Computed values

compound, system, functional, remark, minimum non-bonding separation of adsorbate Cl from surface Ga [Å], largest change in Si–Si bond distance upon adsorption [Å], largest change in Si-Cl bond length on adsorption [Å]
clean GaAs(110) with adsorbed Si2Cl6, "undissociated, 0.74 molecules/nm²", r2SCAN+rVV10, "at best metastable, as a reacted form is lower in r2SCAN+rVV10", 3.07, 0.034, 0.020